Compound	Symmetry	System	Functional	Remark	Result
2-atom manganese cluster supported on monolayer HfS2 in the 1T phase	-	energetically preferred flat adsorption geometry	r2SCAN+rVV10	-	shortest Mn-Mn distance within the cluster 2.56 Å; shortest distance to a surface S atom 2.38 Å; net Bader charge on the cluster 1.46 e; net Hirshfeld spin moment on the cluster 0.2 μB; adhesion energy against the free cluster frozen in this shape (positive if bound) 3.59 eV
O diffusion along the (20-21)[1-210] symmetric tilt grain boundary in hcp Ru	-	-	DFT-r2SCAN	this method missed its lab check	activation energy including any defect formation (along [1-210]) 1.04 eV; activation energy including any defect formation (along [10-1-4]) 2.20 eV; activation energy in the easiest direction minus the bulk's -0.09 eV; activation energy in the easiest direction minus the bulk's, plus the segregation energy -1.28 eV
amorphous 1:3:6 indium-gallium-zinc oxide	-	O atom (bonded to 1 Ga and 3 Zn; 3.83 Å from the defect) at an O vacancy (charge +2; the missing O was bonded to 1 Ga and 2 Zn; nearest metals Zn at 2.3 Å, Zn at 2.4 Å, Zn at 2.9 Å, Ga at 3.0 Å and Ga at 3.1 Å)	LAK on r2SCAN geometries	such values missed their lab check; a learned potential made the glass; includes a lasting rearrangement of the glass	quadrupole coupling C_Q of ¹⁷O -4.40 MHz
wurtzite GaN	P63mc	Ca on Ga's site next to Cd on Ga's site, charge +1, spin 3/2, about C1 symmetry, nucleus: Cd with 4 N at 2.12 to 2.17 Å, part of the defect, 4.01 Å from the atom with the most spin	DD-PBE0 on HSE06 geometries	a state with opposed spins is lower; the ground state is unsure; the isotropic part lacks core polarization	isotropic ¹¹¹Cd hyperfine coupling a 219 MHz; axial ¹¹¹Cd hyperfine coupling b (A∥ = a + 2b) -8.25 MHz
CHCHCHCH(ads) → CHCHCCH(ads) + H(ads) on HfN(100) with mixed Hf/N termination	-	-	r2SCAN+rVV10//rev-vdW-DF2	the same calculation in rev-vdW-DF2 missed its lab check	activation barrier from the adsorbed reactant 1.31 eV
Mo/Os(0001) (single adatom, B step, triangular microfacet)	-	-	DFT-PBEsol	the same calculation in r2SCAN+rVV10 missed its lab check on barriers	hopping barrier on the upper terrace 0.680 eV; hopping barrier along the step's foot 0.821 eV; barrier for descending the step by a hop, from its upper edge 0.838 eV; Ehrlich-Schwoebel barrier by a hop (descent saddle less terrace saddle) 0.306 eV; barrier for descending the step by exchange, from its upper edge 1.101 eV; Ehrlich-Schwoebel barrier by exchange (descent saddle less terrace saddle) 0.570 eV
aqueous-phase [VO(C4H4O6)(OH)(H2O)2]	-	distorted octahedral, singlet, ligand bound by 1 alcohol O and 1 carboxyl O, protonated at alcohol O and carboxyl O; ligand, in any protonation state: L-tartrate	B3LYP-D4/C-PCM with no outer waters	-	highest harmonic wavenumber 3834 cm-1
initially bare CoSi2(111), ending in a Si-Co-Si trilayer, after adsorbing 16.4 O per nm²	-	1.10 nm² cell	r2SCAN+rVV10	a rebuilt layer, which a real surface needn't reach; the slab may be too thin	number of broken back bonds in the cell 34
clean Re(0001) single-crystal surface	-	ordered monolayer of the thiol C6H6S (R-SH → RS* + ½ H2, R = phenyl), coverage 4.36 molecules nm⁻², 2 per surface cell	rev-vdW-DF2	this kind of calculation missed its lab check; such changes were mostly too negative	change in work function on coating -1.72 eV
a-Si3N4 surface model with 4.3 NH2 sites and 4.3 NH sites per nm²	-	etch step (*N)SiF3 + HF(g) + NH3(g) → *NH + NH3(g) + SiF4(g) (HF breaking the last Si-N back bond, with NH3 as the proton's relay; once the site has reacted with 2 HF), Si center with bond distances of 1.57, 1.58 and 1.59 Å to F and 1.68 Å to N before reaction, 1.68 Å bond cleaved, 1.16 nm² simulation cell	HSE06-D3(BJ)//r2SCAN+rVV10	r2SCAN+rVV10 missed its lab check on barriers; a higher saddle may lie on the way; a lower path may exist; its edge-sharing tetrahedra may be unusually reactive; one patch of a glass that a learned potential made; one site of one small amorphous model; the reference surface relaxed to a lower form; the surface is metastable, as it has a lower form	activation barrier (from the adsorbed state) 2.51 eV; transition-state energy (relative to the separated reactants) 1.04 eV; reverse barrier (from the adsorbed products) 3.04 eV
alpha-AlF3 (01-12) slab with one surplus AlF3 formula unit on the surface	-	ligand transfer F* + TiCl4 → Cl* + TiFCl3, which hands Cl to the added Al atom (originally bonded to 5 F; already with 2 Cl in place of as many F), 1.92 nm² surface cell	HSE06-D3(BJ)//r2SCAN+rVV10	not checked against measurements; a state may be metastable	reaction energy (from the separated reactants to the separated products, in the surface's lowest form found) 0.18 eV
MgO	-	complex formed by B on the Mg site and Li on the Mg site (B_Mg–Li_Mg), charge 0, Cs symmetry, local vibrational mode: the 2nd highest of 4	DFT-r2SCAN	its lab check passed, but had no case like this	isotope shift of the harmonic wavenumber (¹⁰B in place of ¹¹B at the defect's B) 38.6 cm-1